Q: What does r²SCAN give for Ga2Ni3Se2 in R-3m?
A: The volume is 15.2 Å³/atom.

Task: estimate the MACE-MPA-0 (machine-learned potential) result for Fe6NbV in P-6m2.
Answer: volume 12.3 Å³/atom